crystal	space group	theory	remark	energy relative to the P31c structure [meV/atom]
gamma-trisilicon tetranitride	Fd-3m	DFT (r2SCAN)	doubtful: it includes the strain energy of another functional's geometry	163.6